Simulation summary

| formula | system | theory | remark | result |
|---|---|---|---|---|
| Cl-terminated Si(001)-(2×1) except at the reaction site | reaction GeH4(g) → GeH3* + H* (dissociative adsorption) at the two atoms of one dimer (bare Si and bare Si), 2.36 nm² cell | RPBE//r2SCAN+rVV10 | not checked against measurements | E_ads before reaction (negative = bound) -0.08 eV; reaction energy relative to the separated reactants -1.79 eV |
| SiO2 (amorphous, OH surface density 4.1/nm²) | etch step (*O)2Si(OH)2 + HF(g) → (*O)SiF(OH)2 + *OH (HF breaking the Si-O back bond; once the site has reacted with 1 H2O), at the Si that starts bonded to O at 1.61, O at 1.63, O at 1.63 and O at 1.63 Å, whose 1.63 Å bond breaks, 1.45 nm² cell | r2SCAN+rVV10 | not checked against measurements; one patch of a glass that a learned potential made; one site of one small amorphous model; the surface is metastable, as it has a lower form | adsorption energy E_ads before reaction (negative = exothermic) -0.65 eV; reaction energy from separated reactants to product -0.44 eV; energy of reaction from isolated reactants to product at the most favorable site sampled -0.69 eV |
| H/Si0.5Ge0.5(100)-(2×1) at a coverage of one H on each dimer atom | etch step (*Ge)2(*GeH)Si(OH) + H2O(g) → (*Ge)2Si(OH)2 + *GeH2 (H2O breaking the Si-Ge dimer bond), at the Si that starts bonded to O at 1.66, Ge at 2.39, Ge at 2.39 and Ge at 2.46 Å, whose 2.46 Å bond breaks, 1.22 nm² cell | rev-vdW-DF2//r2SCAN+rVV10 | not checked against measurements; one random arrangement of the alloy | adsorption energy E_ads before reaction (negative = exothermic) -0.43 eV; reaction energy from separated reactants to product -0.84 eV; energy of reaction from isolated reactants to product at the most favorable site sampled -0.90 eV |